crystal & symmetry & functional & volumetric mass density [g/cm^3] & formation energy ΔE_cp relative to the most competing phases [meV per atom] & atomisation energy per atom [eV/atom] & N(E_F) [per eV per atom] \\
\hline
intermetallic GdPd6In & Fm-3m & r²SCAN & 11.34 & 14 & 4.54 & 0.41 \\